adsorbed C2H4 on bare Pt(111), 0.94 intact molecules per nm² by rev-vdW-DF2 → length of the shortest adsorbate-to-surface C-Pt bond 2.11 angstrom